Simulation summary

Within PBEsol on HSE06 geometries, a pair made of the H interstitial and La substituting for Al (H_{i}–La_{Al}) in α-Al2O3 (space group R-3c) (charge 0, spin 1/2, about C1 symmetry, nucleus: Al with 6 O at 1.86 to 1.98 Å and 1 H at 1.90 Å, 1.9 Å from the atom with the most spin) (remark: this charge is never the stable one) is found to have a ²⁷Al nuclear quadrupole coupling constant (NQCC) of 2.11 MHz and an integrated spin magnetization in the atom's Voronoi volume of 0.007 electrons.

A substitutional vanadium dopant in C (space group Fd-3m) (μ_tot(q = +1) = 0 μB, μ_tot(q = 0) = 1 μB) was studied in HSE06 (remark: such values missed their lab check), where its luminescence band width at 0 K for capture of an electron by the defect with charge +1 equals 0.19 eV.

Within r2SCAN-D4//ωB97X-D3(BJ) (ωB97X-V for some structures), the pre-reaction complex of the gas-phase oxidative addition Ru(C6H6) + HBr → RuH(C6H6)Br (spin triplet) (remark: not checked against measurements) is found to have an enthalpy at 298 K with respect to the infinitely separated reactants of -69.8 kJ/mol.

Within RPBE//r2SCAN+rVV10, the etch step F2(g) → F (on a further I) + F (on a further I), with none of the surface's bonds parted, and I-I formed (the first reaction of F2 near the Ge-Ge dimer bond of (*Ge)2(*GeI)GeI) on (2×1)-reconstructed Ge(100) surface with each dimer atom capped by a single I (cell area 1.28 nm²) (remark: not checked against measurements) is found to have an E_rxn (product minus isolated reactants) of -1.76 eV.

A pair made of Ge substituting for Ga and F substituting for N (Ge_{Ga}–F_{N}) in GaN (charge +1, Cs symmetry, atom: the defect's F, with 3 Ga as neighbours) was studied in RPBE at r2SCAN's lattice, where its Einstein wavenumber ν̃_E in the stiffest direction with the remaining atoms held fixed equals 337 cm⁻¹.

Mn on Sn's site in rutile SnO2 (space group P42/mnm) (charge +1, spin 2, about C2v symmetry, nucleus: Sn with 6 O at 2.05 to 2.11 Å, 3.59 Å from the atom with the most spin, mean of 2 alike) was studied in HSE06 (remark: the isotropic part lacks core polarization), where its Fermi contact term of the ¹¹⁹Sn hyperfine interaction equals -15.8 MHz and its A_dip(¹¹⁹Sn) (A∥ = A_iso + 2A_dip) equals -0.95 MHz.

Si on P's site in zinc-blende GaP (space group F-43m) (in its lowest form at each charge) was studied in HSE06 (remark: not checked against measurements), where its defect relaxation volume in charge state -1 at EF = E_VBM equals 4.1 Å3, its relaxation volume in charge state -1 with the Fermi level at the conduction band minimum equals 7.3 Å3, its dE_f/dε_∥ ((001) biaxial strain, tension positive, charge state -1, EF = E_VBM) equals -26 meV/% and its slope of defect formation energy vs. tensile strain, uniaxial stress along [110], charge -1, Fermi level at the valence band edge equals -12 meV/%.

the third intermediate in the aqueous cleavage of the Si-O bond of SiF3-OSi(OH)3 (a cluster model of SiO2) by water (helped by acetic acid) (3 further explicit waters, etchant at 1 mol/L, associative path; at this point: adduct) was studied in B3LYP-D4/C-PCM, where its distance between the central Si and the leaving O equals 1.960 Å.

Within HSE06, Ca on Ga's site in β-Ga2O3 (space group C2/m) (charge +1, spin 1, on the Ga site with 6 O at a mean 2.00 Å, about C1 symmetry, nucleus: Ca with 6 O at 2.16 to 2.31 Å, part of the defect, 2.31 Å from the atom with the most spin) (remark: the isotropic part lacks core polarization) is found to have a smallest-magnitude principal value of the ⁴³Ca hyperfine tensor of 0.97 MHz, an intermediate-magnitude principal value of the ⁴³Ca hyperfine tensor of 1.86 MHz and a principal ⁴³Ca hyperfine coupling largest in magnitude of 2.07 MHz.

Within r2SCAN, a Ga atom (bonded to 4 O; to 5 O without the defect; 3.93 Å from the defect) at an O vacancy holding two H (charge +2; as one H on metal and a hydroxyl; the missing O was bonded to 2 In and 2 Ga; nearest metals Ga at 1.8 Å, Ga at 1.9 Å, In at 2.7 Å, In at 3.2 Å and Ga at 3.5 Å) in a-InGaO (In:Ga = 2:1) (remark: not checked against measurements; a learned potential made the glass; includes a lasting rearrangement of the glass; without the cell's charged background, about 0.2 eV higher per unit of positive charge; with the core hole its sign may differ) is found to have a Ga 1s BE shift (initial state only) vs. mean Ga BE of the defect-free film of -0.25 eV and an initial-state Ga 1s core-level shift (CLS) from the same atom's binding energy in the pristine structure of -0.07 eV.

an O vacancy near the a-Al2O3/ZnO(11-20) interface (5.6 Å deep in ZnO, measured from interface 2, 4-fold coordinated by Zn) was studied in TASK (remark: one site in one model; the same calculation in HSE06 missed its lab check), where its effective correlation energy U (negative for negative-U behavior), charge state +1 equals -0.77 eV.

A Si atom (bonded to 1 O at 1.64 Å and 3 Si at 2.35 to 2.41 Å; bonded to the added O; 1.3 Å into the Si from the interface) at a Si dangling bond (backed by three Si) with added OH (charge 0; 0.1 Å into the Si from the interface) in a stack of nitrided SiO2/Si(001) was studied in HSE06 (remark: one small model of the interface), where its ground-state intrinsic atomic orbital charge q_IAO of Si equals 0.59 e.

Within r2SCAN, vanadium substituting for Si in sinoite (N2OSi2) (μ_tot(q = -1) = 2 μB, μ_tot(q = -2) = 3 μB) (remark: one charge would lose its carrier to a band) is found to have a configuration coordinate displacement ΔQ for the -1/-2 transition of 2.18 amu^½ Å and a maximum displacement of any atom between the q = -1 and q = -2 geometries of 0.32 Å.

monolayer NbOClI in the NbOI2 structure, Cl on the upper side and I on the lower side (uniform switching path, fixed lattice constants) was studied in r2SCAN (remark: not checked against measurements), where its polarization switching barrier equals 23.23 meV per 8-atom cell.

Within RPBE//rev-vdW-DF2, the decomposition of adsorbed Al(CH3CH(CH2)CH3)2(Me-amd) to adsorbed Al(CH3CH(CH2)CH3)2 and adsorbed Me-amd on the Al/Ru-terminated (110) surface of RuAl (Me-amd: N,N'-dimethylacetamidinate) (remark: this method puts whole depositions too far uphill) is found to have a ΔE of reaction with adsorbates at infinite separation of -0.63 eV.

Within PBEsol on rescaled r2SCAN geometries, Re (space group P63/mmc) (remark: not checked against measurements) is found to have an area-normalized bulk ballistic conductance G_bal/A along [2-1-10] at room temperature of 1.16 ×10¹⁵ S/m².